DFT results

ScIn3Ga4O12 in C2/m; GGA-PBEsol; bulk modulus 188 GPa